- trigonal In₃Ga₂₁Te₁₀Br₂S₁₂ (space group P31m, No. 157), middle impurity pair: HSE06+D3(BJ) calculated ε(lowest unoccupied) − ε(highest occupied) 0.067 eV